Within DD-PBE0 on HSE06 geometries, Fe replacing Si (Fe(Si)) in sinoite (disilicon dinitride oxide) (charge -1, spin 5/2, about C1 symmetry, nucleus: Fe with 1 O at 1.82 Å and 3 N at 1.89 to 1.91 Å, part of the defect and with the most spin) (remark: transition-metal guests' couplings missed their lab check; the orbital term is left out, and may be large) is found to have an A_iso(⁵⁷Fe) of -17.5 MHz and an axial component T of the ⁵⁷Fe hyperfine tensor (A∥ = a_iso + 2T) of -0.14 MHz.

A substitutional Fe impurity (Fe(Si)) in Si (silicon) (charge 0, spin 2, about Cs symmetry, nucleus: Fe with 4 Si at 2.39 to 2.44 Å, part of the defect and with the most spin) was studied in PBEsol on HSE06 geometries (remark: transition-metal guests' couplings missed their lab check; not a gapped ground state in this method; the orbital term is left out, and may be large), where its A_iso(⁵⁷Fe) equals -3.18 MHz and its axial component T of the ⁵⁷Fe hyperfine tensor (A∥ = a_iso + 2T) equals -1.06 MHz.

Within DD-PBE0 on HSE06 geometries, a Fe interstitial defect (Fe(i)) in α-quartz silica (P3221, trigonal) (charge +2, spin 2, about C1 symmetry, nucleus: Fe with 5 O at 2.00 to 2.31 Å, part of the defect and with the most spin) (remark: transition-metal guests' couplings missed their lab check; the orbital term is left out, and may be large) is found to have an A_iso(⁵⁷Fe) of -19.1 MHz and an axial component T of the ⁵⁷Fe hyperfine tensor (A∥ = a_iso + 2T) of 5.92 MHz.

Fe replacing Ti (Fe(Ti)) in anatase (titanium dioxide) (charge -2, spin 2, about D2d symmetry, nucleus: Fe with 6 O at 2.04 to 2.11 Å, part of the defect and with the most spin) was studied in PBEsol on HSE06 geometries (remark: transition-metal guests' couplings missed their lab check; the orbital term is left out, and may be large), where its A_iso(⁵⁷Fe) equals -19.5 MHz and its axial component T of the ⁵⁷Fe hyperfine tensor (A∥ = a_iso + 2T) equals 2.82 MHz.

Within r2SCAN on HSE06 geometries, a Fe interstitial defect (Fe(i)) in alpha-aluminum oxide (R-3c, rhombohedral) (charge 0, spin 1, about S6 symmetry, nucleus: Fe with 2 Al at 2.13 Å and 6 O at 2.13 Å, part of the defect and with the most spin) (remark: transition-metal guests' couplings missed their lab check; the orbital term is left out, and may be large) is found to have an A_iso(⁵⁷Fe) of -28.0 MHz and an axial component T of the ⁵⁷Fe hyperfine tensor (A∥ = a_iso + 2T) of -3.38 MHz.

Fe on Ga's site next to a vacancy of N in wurtzite GaN (P63mc) (charge +2, spin 2, about Cs symmetry, nucleus: Fe with 3 N at 1.93 Å, part of the defect and with the most spin) was studied in HSE06 (remark: transition-metal guests' couplings missed their lab check; the orbital term is left out, and may be large), where its A_iso(⁵⁷Fe) equals -16.4 MHz and its axial component T of the ⁵⁷Fe hyperfine tensor (A∥ = a_iso + 2T) equals -3.49 MHz.

Fe replacing Si (Fe(Si)) in β-silicon nitride (charge -1, spin 5/2, about Cs symmetry, nucleus: Fe with 4 N at 1.89 to 1.90 Å, part of the defect and with the most spin) was studied in DD-PBE0 on HSE06 geometries (remark: transition-metal guests' couplings missed their lab check; the orbital term is left out, and may be large), where its A_iso(⁵⁷Fe) equals -15.3 MHz and its axial component T of the ⁵⁷Fe hyperfine tensor (A∥ = a_iso + 2T) equals 0.23 MHz.